Calculated properties

r²SCAN run on Cu2TiO4 [P2/m] finished: density = 5.31 g cm⁻³, E_coh per atom = 5.19 eV per atom
optB86b-vdW run on MgZnScAlS5 [P21/m] finished: volume = 20 Å^3/atom
r²SCAN run on Ta5CuC4 [P63/mmc] finished: bulk modulus B = 264 GPa
r²SCAN run on BaAlSn3 [R-3m] finished: net spin moment = 0.0 μ_B/atom
PBEsol+DMFT at 600 K with a fixed double counting run on TiTaS6 [P-1], double counting: fixed, bands: pbesol, kelvin: 600 finished: spectral weight on magnetic ions normalised to the total at the poorer edge of the DMFT energy gap, assigned 0 if there is no gap or a broad band sets it = 0.00 %
r²SCAN run on Na2HgSiO4 [Pc] finished: volume = 14 Å^3/atom
r2SCAN+rVV10 run on CrPoI [F-43m] finished: net spin moment = 0.0 μ_B/atom
r²SCAN run on Ti6Mn5Ir [Immm] finished: maximum local magnetic moment = 1.81 μ_B, μ_0M_s = 0.23 T, unsigned degree of spin polarisation at EF = 76 %
a learned potential, on a structure that the potential relaxed and DFT didn't run on Nb4C3N [R-3m] finished: equilibrium volume V0 from ML force field relaxation only (no DFT relaxation) = 10.90 Å^3/atom, MLIP formation energy (MLIP-relaxed structure, no DFT relaxation) = -0.820 eV per atom, MLIP energy above competing phases (MLIP-relaxed structure, no DFT relaxation) = 17 meV/atom
HSE06 run on LiGaSn2P4 [I-4] finished: calculated lowest direct bandgap = 1.70 eV, density = 3.98 g cm⁻³, E_compound − E_competing phases = 25 meV/atom
r2SCAN+U run on Li2Ni2(SO4)3 [C2/c] finished: calculated lowest direct bandgap = 4.42 eV
r2SCAN+U run on NaCoTaO4 [P1] finished: volume = 11 Å^3/atom
r2SCAN+rVV10 run on Zn9Be2Mn2As2Te10 [P-4m2] finished: ΔEf = -0.5 eV per atom
r²SCAN run on Mn2CuGa [I4/mmm] finished: maximum local magnetic moment = 3.72 μ_B, μ_0M_s = 0.00 T, unsigned degree of spin polarisation at EF = 0.00 %, energy of the lowest non-ferromagnetic order relative to the ferromagnetic state = -7 meV per magnetic atom
r²SCAN run on Sn2Sb2O5 [P21/c] finished: density = 6.70 g cm⁻³, E_compound − E_competing phases = 63 meV/atom, E_coh per atom = 4.31 eV per atom, DOS at the Fermi level = 0.09 per eV per atom
r2SCAN, harmonic run on MgZn3S4 [C2] finished: frequency of the lowest-lying optic mode at the Brillouin-zone centre (r²SCAN, imaginary taken as negative) = 39 1/cm, maximum Γ-point phonon frequency ω_max (r²SCAN, no non-analytic term correction) = 384 1/cm, lowest phonon frequency at cell-doubling wave vectors from r2SCAN (negative values denote imaginary modes) = 21 1/cm, max. imag. phonon freq. (r2SCAN, listed as negative, 0 if none) = 0 1/cm, maximum phonon wavenumber at the r2SCAN level = 393 1/cm, average phonon frequency ⟨ω⟩ calculated with r2SCAN = 204 1/cm